Task: estimate the PBEsol on HSE06 geometries result for the As_{Ga}–Sn_{Ga} pair in gallium(III) arsenide (charge 0, spin 1/2, about Cs symmetry, nucleus: As with 4 Ga at 2.44 to 2.45 Å, 5.56 Å from the atom with the most spin) (remark: the isotropic part lacks core polarization; in a test radical the isotropic part was over 25% off the all-electron value).
Answer: ⁷⁵As isotropic hyperfine coupling constant a_iso 42.7 MHz and b(⁷⁵As) (anisotropic hf term, A∥ = a + 2b) 3.81 MHz

Q: What does RPBE on rescaled r2SCAN geometries give for an excess hydrogen atom in a-Ta₅₀Si₂₀N₃₀ (averaged over supercells, no ZPE correction) (remark: not checked against measurements; a learned potential made the glass)?
A: The absorption energy per atom at the most stable site relative to H₂ gas is -0.03 eV.

Q: What does DFT-PBEsol give for the band of the symmetric Ru-N stretch of N bonded to two C and two Ru (mixed with the Ru-C stretch of CH2 bonded to N and Ru; one mode per cell) at the reacting site after the step NMe2* → MeN=CH2* + H* (earlier: NMe2 is adsorbed alone) on clean Ru(0001) surface (1.0 nm² surface cell) (remark: such values missed their lab check in r2SCAN+rVV10; the product may have lower forms)?
A: The band position (harmonic approximation) is 443 cm⁻¹.

Q: What does r2SCAN with a full core hole give for an O atom (neighbours Ga at 1.86 Å (which has 4 O), Ga at 1.91 Å (5 O), Zn at 1.94 Å (4 O)) in a-Ga-Zn-O (cation ratio Ga:Zn = 1:2) (defect-free, melt-quenched sample 6, broadened by 1 eV, energy scale aligned to the experimental peak of ZnO) (remark: not checked against measurements; a learned potential made the glass)?
A: The O K-edge absorption cross section at the 1st of 2 peaks is 1.21 Mb and the cross section at the 2nd of 2 maxima in the O K-edge NEXAFS is 0.96 Mb.

Task: estimate the r2SCAN+rVV10//rev-vdW-DF2 result for the dissociation of adsorbed SiI₃OCH₃ to adsorbed CH₃O and SiI₃ on Si-terminated HfSi(210) (lattice constants b < c < a) (remark: not checked against measurements; an adsorbate has partly split).
Answer: energy change of the surface reaction, each species adsorbed on its own -0.55 eV

Q: What does DD-r2SCAN give for Pb_{Zr} in monoclinic zirconium oxide [P2₁/c] (net magnetization 1 μB (q = -1), 0 μB (q = -2)) (remark: one charge is never the lowest (negative U); such values missed their lab check)?
A: The vertical emission energy for radiative electron capture at charge state -1 is 1.67 eV and the E_abs for electron photoemission to the conduction band from q = -2 (vertical) is 3.76 eV.

Q: What does a mean-field microkinetic model on r2SCAN+rVV10//rev-vdW-DF2 (worse than guessing on published processes) give for three-step thermal ALD of MoSi₂ (MoBr₄ pulse, then SiH₄ pulse, then H₂ pulse) on Si-terminated hexagonal MoSi₂(101̄1) (doses: 10 Pa for 2 s then 100 Pa for 10 s then 100 Pa for 10 s, with 5 s purges) (remark: this model missed its lab check; growth from the precursor alone may be false; some by-products' volatility is assumed; saturation is unsure, as dense layers rebuild the surface; a dose's limit may be the assumed depth at some temperatures)?
A: The onset temperature of the ALD window in a scan from 50 to 400 °C is 275 °C.

Q: What does TASK give for Si on Hf's site near the interface of monoclinic HfO2(001) on amorphous SiO2 (interface 1, 1.3 Å deep in monoclinic HfO₂, 7 bonds to O) (remark: one site in one model; involves a charge at which the stack's own anions bond to each other; the same calculation in HSE06 missed its lab check)?
A: The effective correlation energy U for defect charge q = +1 is -0.14 eV.

Q: What does RPBE give for Bi at the Σ3 (111)[1-10] symmetric tilt grain boundary in bcc Mo (one solute atom per 0.69 nm²) (remark: only its sign in r2SCAN was checked against measurements)?
A: The Δ(2γ_int) per solute atom in the Rice-Wang model, solute at its most stable site on either fracture surface (negative = embrittling) is -2.73 eV.

Task: estimate the PBEsol + defect scattering theory result for interstitial B next to a vacancy of W in WSi2 [I4/mmm] (in a hole beside the vacant site) (remark: not checked against measurements; only the initial slope, as a whole at.% may add far less).
Answer: Δρ0,avg/c in the dilute limit 318 μΩ cm per at.%

Task: estimate the TASK on r2SCAN geometries result for α-Ga₂O₃ (R-3c) containing 1.3×10²¹ cm⁻³ substitutional Si on Ga sites (3.12% site fraction) (periodically repeated neutral dopants, lattice constants fixed at the undoped r2SCAN values, no SOC) (remark: not checked against measurements).
Answer: cell volume times rms matrix element of the dopant potential between conduction states separated by 0.70 Å⁻¹ and lying 1.31 eV from the band edge 23 eV Å³

Q: What does r2SCAN+rVV10 give for a metal-ferroelectric-metal stack of (001)-oriented P4mm PbZr₀.₅Ti₀.₅O₃ and Cr(001) electrodes at zero bias (17 cation planes thick, ending in (Zr,Ti)O2, ordered alloy, bcc Cr strained to fit the film, abrupt single-domain model, planes counted from the interface that the polarization points away from) (remark: not checked against measurements)?
A: The layer-averaged cation Bader charge (cation layer 13) is 2.46 e, the layer-averaged cation Bader charge (cation layer 14) is 1.40 e, the layer-averaged cation Bader charge (cation layer 15) is 2.46 e, the layer-averaged cation Bader charge (cation layer 16) is 1.38 e and the layer-averaged cation Bader charge (cation layer 17) is 1.92 e.

Task: estimate the DFT (r2SCAN) result for Se on Si's site next to interstitial F in diamond cubic Si [Fd-3m] (net spin 0 μB at charge +1 and 1 μB at charge 0) (remark: it has rearranged away from the named sites; depends on the cell's size; such values missed their lab check).
Answer: ΔE_rel at q = +1, initial geometry q = 0 0.02 eV, S (q = +1, from the q = 0 geometry) 1.7, effective phonon frequency ħΩ for charge state +1 in the +1/0 configuration coordinate diagram 10 meV, ΔE_rel at q = 0, initial geometry q = +1 0.01 eV, S (q = 0, from the q = +1 geometry) 1.6 and effective phonon frequency ħΩ for charge state 0 in the +1/0 configuration coordinate diagram 9 meV

Q: What does r2SCAN+rVV10 give for the reaction Si-C + HBr → Si-Br + H-C of one molecule with one Si-C bond in non-crystalline SiC hydrogenated to 42 at.% H (cell formula Si₄₀C₄₄H₆₀) (at one 1.89 Å bond picked for a low product, with the attacked Si bonded to 4 C, and the leaving C to 1 H and 3 Si at angles of 84°, 113° and 116° to the bond, in the product) (remark: the glass is a bond-switching model)?
A: The Bader atomic charge Q of the attacked silicon centre is 2.71 e, the Bader effective charge of the departing C atom is -1.40 e, the Bader charge of the bromine from the molecule is -0.69 e and the Bader effective charge of the H atom that undergoes transfer is 0.03 e.

Q: What does TASK give for N-on-O substitutional defect near the amorphous Al₂O₃/amorphous InGa₃Zn₂O₈ heterointerface (1.2 Å deep in the a-Al₂O₃ layer measured from interface 1, bonded to 2 Al and 1 Ga) (remark: one site in one model; includes a wider rearrangement of the stack; not converged with the cell's size; the same calculation in HSE06 missed its lab check)?
A: The effective correlation energy U for defect charge q = +2 is 0.00 eV.

Task: estimate the r2SCAN on r2SCAN+rVV10 geometries result for the reaction Si-C + CH3OH → Si-OCH3 + H-C of one molecule with one Si-C bond in amorphous SiOCN network in which 11% of the atoms are hydrogen (simulation cell Si₄₀O₄₀N₁₈C₁₀H₁₄) (one typical bond, r = 1.84 Å, θ(Si–C–X) = 105°/109°/114°, nearest neighbors of attacked Si: 1 O and 3 C, of leaving C: 2 H and 2 Si) (remark: barely checked against measurements; the glass is a bond-switching model; probably about 0.2 eV too low, to judge by coupled cluster on molecules).
Answer: energy of the transition state with respect to the separated reactants (free molecule and glass) 3.07 eV and ETS − E(lowest state of the molecule beside the bond) 3.52 eV

Q: What does DFT (r2SCAN) give for the P-4m2 phase of GaAlAs₂ in which magnesium substitutes for 12.5% of the gallium atoms (1.4×10²¹ dopants per cm³) (chemically ordered alloy, periodic neutral impurities, r2SCAN lattice of the undoped host, spin-orbit coupling neglected) (remark: the same calculation in HSE06 missed its lab check)?
A: The upward shift of the absorption onset energy is 0.522 eV, the m*_opt (holes) is 0.561 mₑ and the intraband plasma frequency is 1.83 eV.

Q: What does LAK on r2SCAN geometries give for a Zn atom (bonded to 4 O; 3.76 Å from the defect) at interstitial H (charge -1; as H on metal; nearest metals Zn at 1.6 Å, Ga at 1.8 Å, In at 2.8 Å, In at 3.1 Å and In at 3.3 Å) in amorphous In-Ga-Zn oxide (In:Ga:Zn = 2:1:2) (remark: such values missed their lab check; a learned potential made the glass; usually not the lowest form at this charge)?
A: The ⁶⁷Zn quadrupole coupling constant (C_Q) is 22.8 MHz.

Q: What does a collision-limit estimate on r2SCAN-D4//PBE0-D3(BJ) give for the gas-phase reaction TiPh(OMe)3 → Ti(OMe)3 + Ph (remark: not checked against measurements)?
A: The upper bound on log10(k∞/s⁻¹) at 200 °C is -11.2, the upper bound on log10(k∞/s⁻¹) at 300 °C is -5.9 and the upper bound on log10(k∞/s⁻¹) at 400 °C is -2.1.

Task: estimate the hybrid DFT (HSE06) result for an O vacancy with added 2 F near the interface of SiO2 on the polar faces of 4H-SiC (0.7 Å into the amorphous SiO2 from interface 2, the C face, (000-1), of 4H-SiC against SiO2) (remark: one site in one model; not checked against measurements).
Answer: ΔE_pass (molecular F₂ reference, EF at 4H-SiC midgap, negative if exothermic) -6.90 eV and passivation reaction energy (negative if exothermic) from 2 HF, releasing H2 (Fermi level at mid-gap of 4H-SiC) -1.09 eV

Task: estimate the HISS result for Si on Al's site next to a vacancy of N in wurtzite AlN [P63mc] (net spin 0 μB at charge +2 and 1 μB at charge +1) (remark: the pair isn't bound at some charges).
Answer: ΔQ in the one-dimensional configuration coordinate diagram (+2/+1) 2.16 amu^½ Å and maximum ionic displacement between the +2 and +1 charge states 0.25 Å

Task: estimate the r2SCAN with HSE06 band edges result for Liᵢ in ordered Ga₀.₂₅Al₀.₇₅P [P4̄3m] (atomically ordered alloy, each species in equilibrium with its pure elemental phase) (remark: a lower state may be missing; not checked against measurements).
Answer: formation energy ΔEf with the Fermi level at the center of the bandgap -0.53 eV and favored charge state for the Fermi level at the gap center 1 e

Q: What does hybrid DFT (HSE06) give for an O vacancy near the interface of SiO₂ on Si₀.₇₅Ge₀.₂₅(001) strained to Si (0.9 Å into the Si0.75Ge0.25 from interface 1, total charge 0, reaction: Si-Si + HCl → Si-Cl + H-Si) (remark: one path at one site in one model; more than one step, with one saddle converged; not checked against measurements)?
A: The forward barrier height is 0.66 eV and the back-reaction barrier, Eb,rev is 1.79 eV.

Q: What does DFT-PBEsol give for diffusion of the pair of substitutional Cl and a vacancy on Al sites along the coincidence interface of Al3Sc(111) with Ru(0001) (matched at 3:13 surface cells, rotated by 16.1°, Ru strained by 2.7% and 2.7%) (remark: the same calculation in r2SCAN missed its lab check; an idealized interface)?
A: The migration barrier along [101̄] is 1.88 eV, the migration barrier along [1̄21̄] is 1.88 eV, the minimum migration barrier over directions, relative to the bulk value is 0.37 eV and the migration barrier in the easiest direction minus the bulk's, plus the segregation energy is -0.58 eV.

Task: estimate the DD-r2SCAN result for C on Si's site next to Hf on Si's site in β-Si3N4 [P63/m] (in its lowest form at each charge) (remark: the supercell may bias an open shell's anisotropy; not checked against measurements).
Answer: lowest eigenvalue of the elastic dipole tensor in charge state -1, with the Fermi level at the VBM (positive for lattice expansion) -1.2 eV, intermediate principal value of the force dipole tensor (elastic dipole, positive for dilation of the crystal) in the -1 charge state, EF at the valence band top 1.6 eV and maximum eigenvalue of the elastic dipole tensor Pij for q = -1 and EF = E_VBM (positive = expansive) 30.1 eV

Q: What does r2SCAN+rVV10 give for initially bare ZrN(100), after adsorbing 2.4 H per nm² (0.84 nm² cell) (remark: from a provisional projection)?
A: The mean H-Zr ICOHP for added H bonded to 1 Zr is -3.61 eV and the mean ICOBI per H–Zr bond, added H with 1 Zr neighbors is 0.70.

Q: What does r2SCAN on HSE06 geometries give for the Al_{La}–V_{O} pair in hexagonal lanthanum(III) oxide [P3̄m1] (charge -2, spin 1, on the O site with 4 La at a mean 2.39 Å, about C1 symmetry, nucleus: La with 6 O at 2.38 to 2.85 Å, 3.92 Å from the atom with the most spin) (remark: the ground state is unsure; probably depends on the cell's size)?
A: The N↑ − N↓ in the atom's Voronoi cell is 0.176 electrons.

Task: estimate the r2SCAN+rVV10 result for a single Ag atom adsorbed at the B step edge (triangular microfacet) of Re(0001).
Answer: energy change for attachment to the step from the lower terrace, relative to the terrace site -0.378 eV

Q: What does DD-PBE0 on HSE06 geometries give for vanadium (V, which isn't a vacancy) on B's site in BN [F-43m] (charge +1, spin 1/2, about D2d symmetry, nucleus: V with 4 N at 1.79 Å, part of the defect and with the most spin) (remark: transition-metal guests' couplings missed their lab check; the orbital term is left out, and may be large)?
A: The axial anisotropy (A∥ − A_iso)/2 of the ⁵¹V hyperfine tensor is -101 MHz.

Task: estimate the r2SCAN on HSE06 geometries result for C on Al's site next to C on O's site in α-Al2O3 [R-3c] (charge 0, spin 1/2, about C1 symmetry, nucleus: C with 1 C at 1.34 Å and 3 Al at 2.06 to 2.23 Å, part of the defect and with the most spin).
Answer: N↑ − N↓ in the atom's Voronoi cell 0.691 electrons

Task: estimate the RPBE result for diffusion of the interstitial C along the (131) twin boundary in C54 TiSi2 (with a the shortest axis and c the longest) (remark: not checked against measurements).
Answer: migration barrier along [101̄] 1.97 eV, migration barrier in the plane, perpendicular to [101̄] 2.19 eV, minimum migration barrier over directions, relative to the bulk value 1.13 eV and migration barrier in the easiest direction minus the bulk's, plus the segregation energy -0.13 eV

Q: What does hybrid DFT (HSE06) give for F on O's site next to In on Sn's site in rutile SnO2 [P42/mnm] (charge +1, spin 1/2, about Cs symmetry, nucleus: Sn with 6 O at 2.00 to 2.17 Å, 2.17 Å from the atom with the most spin)?
A: The N↑ − N↓ in the atom's Voronoi cell is -0.006 electrons, the s-projected spin magnetization within the atom's PAW sphere is -0.003 electrons, the PAW-sphere p spin population of the atom is -0.006 electrons, the Nd↑ − Nd↓ in the atom's PAW sphere is -0.003 electrons and the f-orbital spin population in the atom's PAW sphere is 0.001 electrons.